DFT results

Calculations on ScZnGe in #194 with r2SCAN yield a phonon energy ħω below which 50% of the resistivity ρ(77 K) arises of 14 meV. With r2SCAN, we obtain for PrNiGa in #62 a phonon energy ħω below which 50% of the resistivity ρ(77 K) arises of 10 meV. Calculations on YHg3 in #194 with PBEsol + SOC yield a phonon energy ħω below which 50% of the resistivity ρ(77 K) arises of 6.0 meV. Calculations on SrPtGe in #198 with PBEsol + SOC yield a phonon energy ħω below which 50% of the resistivity ρ(77 K) arises of 8.6 meV. With PBEsol + SOC, we obtain for Mg2PtSi in P63/mmc a phonon energy ħω below which 50% of the resistivity ρ(77 K) arises of 12 meV. With r2SCAN, we obtain for La2PdCuGe4 in #38 a phonon energy ħω below which 50% of the resistivity ρ(77 K) arises of 10 meV. Calculations on Hf2ZrN2 in R-3m with PBEsol + SOC yield a phonon energy ħω below which 50% of the resistivity ρ(77 K) arises of 15 meV. Calculations on β1-trinickel silicide with r2SCAN yield a phonon energy ħω below which 50% of the resistivity ρ(77 K) arises of 13 meV. Calculations on D022 NbGa3 with r2SCAN yield a phonon energy ħω below which 50% of the resistivity ρ(77 K) arises of 18 meV. Calculations on Ta2Co in I4/mcm with PBEsol + SOC yield a phonon energy ħω below which 50% of the resistivity ρ(77 K) arises of 13 meV. With PBEsol + SOC, we obtain for Ti4AuInN2 in #187 a phonon energy ħω below which 50% of the resistivity ρ(77 K) arises of 12 meV. With r2SCAN, we obtain for Sr3Ca2Al9 in #166 a phonon energy ħω below which 50% of the resistivity ρ(77 K) arises of 19 meV. With PBEsol + SOC, we obtain for Sc3PtAl3Ge2 in #189 a phonon energy ħω below which 50% of the resistivity ρ(77 K) arises of 16 meV. Calculations on C15 CaPd2 with r2SCAN yield a phonon energy ħω below which 50% of the resistivity ρ(77 K) arises of 9.4 meV. Calculations on CrB-type vanadium monoboride with r2SCAN yield a phonon energy ħω below which 50% of the resistivity ρ(77 K) arises of 35 meV. With r2SCAN, we obtain for ordered Ta0.8Nb0.2 in #87 a phonon energy ħω below which 50% of the resistivity ρ(77 K) arises of 12 meV. Calculations on MgRu6P4 in #187 with r2SCAN yield a phonon energy ħω below which 50% of the resistivity ρ(77 K) arises of 11 meV. With PBEsol + SOC, we obtain for TiW in Amm2 a phonon energy ħω below which 50% of the resistivity ρ(77 K) arises of 17 meV. With r2SCAN, we obtain for Li2AgSn2 in #141 a phonon energy ħω below which 50% of the resistivity ρ(77 K) arises of 9.0 meV. With PBEsol + SOC, we obtain for BaAuZn2Ge in #107 a phonon energy ħω below which 50% of the resistivity ρ(77 K) arises of 8.6 meV. Calculations on fluorite-type PtGa2 in #225 with r2SCAN yield a phonon energy ħω below which 50% of the resistivity ρ(77 K) arises of 6.3 meV. Calculations on La2Ru2Ga2C in C2/m with r2SCAN yield a phonon energy ħω below which 50% of the resistivity ρ(77 K) arises of 10 meV. With r2SCAN, we obtain for NdAg2Si2 in #139 a phonon energy ħω below which 50% of the resistivity ρ(77 K) arises of 13 meV. Calculations on SrNiGe2 in #63 with r2SCAN yield a phonon energy ħω below which 50% of the resistivity ρ(77 K) arises of 12 meV.